Crystal, Space group, Case, Method, Remark, Refractive index (RI), Optical birefringence, experiment
orthorhombic samarium orthoaluminate, -, -, HSE06+D3, "of the electrons alone, at long wavelengths", 1.99, 0.0344, -
orthorhombic GeS, Pnma, -, r2SCANh, "of the electrons alone, at long wavelengths", 2.94, 0.181, "refractive index 3.5 (single crystal, 298 K, zero-frequency limit, electronic part only)"
lithium triniobate (LiNb3O8), P21/c, using r2SCAN+D4 cell and atomic positions, DFT (r2SCAN), "of the electrons alone, at long wavelengths", 2.28, 0.104, -
alpha-GeSe, Pnma, on the r2SCAN+rVV10 structure, DFT (r2SCAN), "of the electrons alone, at long wavelengths", 3.56, 0.190, refractive index 4.25 (at 589 nm)
BaTi5O11, P21/c, -, PBE+D3, "of the electrons alone, at long wavelengths", 2.43, 0.0750, -
calciotantite (CaTa4O11), -, -, DFT-PBEsol, "of the electrons alone, at long wavelengths", 2.28, 0.0738, -
CaGa2O4, Pna21, -, r2SCAN0, "of the electrons alone, at long wavelengths", 1.73, 0.0393, "CaGa2O4 (phase not stated): refractive index 1.751 (at 589 nm, least principal value)"
distorted inverse spinel lithium copper vanadate, -, -, revPBE+D3, "of the electrons alone, at long wavelengths", 2.63, 0.601, -
fluorite-type strontium dichloride, Fm-3m, geometry optimized at the r²SCAN+rVV10 level, "r2SCAN+rVV10 with independent particles and r2SCAN+rVV10's gap, at 589 nm", -, 1.77, 0.000, refractive index 1.65 (at 589 nm)
anglesite (lead sulphate), -, -, HSE06+D3, "D3 may have made this false; of the electrons alone, at long wavelengths", 1.83, 0.0183, "refractive index 1.89 (anglesite, at 589 nm), size of the birefringence 0.017 (anglesite, single crystal, at 589 nm)"
scheelite-type europium(II) tungstate, -, -, RPBE, "of the electrons alone, at long wavelengths", 2.78, 0.164, -
LiAl(PO4)(OH), P-1, -, DFT-PBE, "of the electrons alone, at long wavelengths", 1.66, 0.0321, "refractive index 1.613 (montebrasite, at 589 nm, least principal value)"
barite (barium sulphate), -, -, HSE06+D3, "of the electrons alone, at long wavelengths", 1.64, 0.0135, "refractive index 1.636 (barite), size of the birefringence 0.012 (barite, at 589 nm, approximate value)"
gallium(III) phosphide (GaP), -, at the r²SCAN equilibrium geometry, "r2SCAN with independent particles and HSE06's gap, at 589 nm", -, 3.24, 0.000, refractive index 3.31
1:2 ordered perovskite barium magnesium tantalum oxide, -, at the r²SCAN equilibrium geometry, "r2SCAN with independent particles and HSE06's gap, at long wavelengths", -, 2.03, 0.0173, -
2H-tin(IV) sulfide, P-3m1, -, HSE06+D3, "of the electrons alone, at long wavelengths", 2.61, 0.385, "refractive index 2.16 (along c), size of the birefringence 0.69 (CdI2 type, single crystal, at 690 nm)"